According to PBE0-D3(BJ)//ωB97X-D3(BJ), the gas-phase protolysis GeH(OH)3 + H2O → Ge(OH)4 + H2 (remark: the same calculation in ωB97M-V missed its lab check on activation energies) has an activation enthalpy ΔH‡ at 298 K for the singlet pathway from isolated reactants of 139.5 kJ mol⁻¹.
According to PBE0-D3(BJ)//ωB97X-D3(BJ), the gas-phase protolysis Mo(CH2CHCH2)Cp(CO)2 + CH3CH(CH3)OH → Mo(CH3CH(CH3)O)Cp(CO)2 + CH3CHCH2 (remark: the same calculation in ωB97M-V missed its lab check on activation energies) has an activation enthalpy ΔH‡ at 298 K for the singlet pathway from isolated reactants of 84.2 kJ mol⁻¹.
At the PW6B95-D3(BJ)//ωB97X-D3(BJ) level, the gas-phase oxidative addition IrCp + H2O → IrHCp(OH) (remark: the same calculation in ωB97M-V missed its lab check on activation energies; strong spin-orbit coupling is left out) shows a transition-state enthalpy relative to the separated reactants at 298 K for the triplet pathway of -34.5 kJ mol⁻¹.
According to CCSD(T)//ωB97X-D3(BJ), the gas-phase ligand exchange GeH2(CH3)2 + Al(CH3)3 → GeH(CH3)3 + AlH(CH3)2 (remark: not checked against measurements; its basis overbinds saddles with such heavy atoms, so the barrier is probably too low) has an activation enthalpy ΔH‡ at 298 K for the singlet pathway from isolated reactants of 94.6 kJ mol⁻¹.
At the ωB97M-V//ωB97X-D3(BJ) level, the addition channel of the gas-phase WOCl4 + HCOOH reaction leading to W(HCOO)(OH)Cl4 (remark: not checked against measurements) shows an activation enthalpy ΔH‡ at 298 K for the singlet pathway from isolated reactants of 51.7 kJ mol⁻¹.
At the ωB97M-V//ωB97X-D3(BJ) level, the gas-phase protolysis RhF6 + (CH3)3CNH2 → Rh((CH3)3CNH)F5 + HF (remark: this method missed its lab check on activation energies) shows a ΔH_act at 298 K (quartet PES, separated reactants as zero) of -104.9 kJ mol⁻¹.
According to PBE0-D3(BJ)//ωB97X-D3(BJ), the gas-phase protolysis AlH(CH3)Cl + H2 → AlH2Cl + CH4 (remark: the same calculation in ωB97M-V missed its lab check on activation energies) has an activation enthalpy ΔH‡ at 298 K for the singlet pathway from isolated reactants of 106.4 kJ mol⁻¹.
At the PBE0-D3(BJ)//ωB97X-D3(BJ) level, gas-phase protolytic ligand exchange between Co(CH2CHCH2)(CO)3 and (CH3)3CNH2 forming Co((CH3)3CNH)(CO)3 and CH3CHCH2 (remark: the same calculation in ωB97M-V missed its lab check on activation energies) shows a transition-state enthalpy relative to the separated reactants at 298 K for the triplet pathway of 123.8 kJ mol⁻¹.
At the PBE0-D3(BJ)//ωB97X-D3(BJ) level, the gas-phase protolysis TaBr4I + HI → TaBr3I2 + HBr (remark: the same calculation in ωB97M-V missed its lab check on activation energies; the saddle lies below the separated products) shows an activation enthalpy ΔH‡ at 298 K for the singlet pathway from isolated reactants of 7.4 kJ mol⁻¹.
According to PW6B95-D3(BJ)//ωB97X-D3(BJ), the vapor-phase conversion of Nb(CH3O)5 and CH3 into Nb(CH3O)4(HCHO) and CH4 by an abstraction mechanism (remark: the same calculation in ωB97M-V missed its lab check on activation energies) has an activation enthalpy at 298 K relative to the separated reactants on the doublet surface of 26.5 kJ mol⁻¹.
According to r2SCAN-D4//ωB97X-D3(BJ), the homogeneous gas reaction SiCl(CH3)3 + Cl → SiCl(CH2)(CH3)2 + HCl (abstraction by Cl) (remark: the same calculation in ωB97M-V missed its lab check on activation energies; the saddle lies below the separated products) has an activation enthalpy at 298 K relative to the separated reactants on the doublet surface of -41.4 kJ mol⁻¹.
At the PW6B95-D3(BJ)//ωB97X-D3(BJ) level, the gas-phase protolysis Ru(Me-amd)2(CO)2 + N2H4 → Ru(Me-amd)(NH2NH)(CO)2 + HMe-amd (HMe-amd: N,N'-dimethylacetamidine, Me-amd: N,N'-dimethylacetamidinate) (remark: the same calculation in ωB97M-V missed its lab check on activation energies; the saddle lies below the separated products) shows an activation enthalpy ΔH‡ at 298 K for the singlet pathway from isolated reactants of -14.7 kJ mol⁻¹.
At the CCSD(T)//ωB97X-D3(BJ) level, the gas-phase protolysis NbF5 + CH3C(O)OH → Nb(CH3C(O)O)F4 + HF (remark: the same calculation in ωB97M-V missed its lab check on activation energies; its basis overbinds saddles with such heavy atoms, so the barrier is probably too low) shows an activation enthalpy ΔH‡ at 298 K for the singlet pathway from isolated reactants of -18.2 kJ mol⁻¹.
At the CCSD(T)//ωB97X-D3(BJ) level, the bimolecular gas-phase exchange AlH(CH3)2 + SiH4 → AlH2(CH3) + SiH3CH3 (remark: not checked against measurements) shows an activation enthalpy ΔH‡ at 298 K for the singlet pathway from isolated reactants of 93.9 kJ mol⁻¹.
At the PW6B95-D3(BJ)//ωB97X-D3(BJ) level, the gas-phase protolysis TaH3Cp2 + N2H4 → TaH3(NH2NH)Cp + CpH (remark: the same calculation in ωB97M-V missed its lab check on activation energies) shows an activation enthalpy ΔH‡ at 298 K for the singlet pathway from isolated reactants of 136.3 kJ mol⁻¹.
According to PBE0-D3(BJ)//ωB97X-D3(BJ), the gas-phase protolysis SiCl(CH3)3 + CH3C(O)OH → Si(CH3)3(OC(CH3)(O)) + HCl (remark: the same calculation in ωB97M-V missed its lab check on activation energies) has an activation enthalpy ΔH‡ at 298 K for the singlet pathway from isolated reactants of 85.1 kJ mol⁻¹.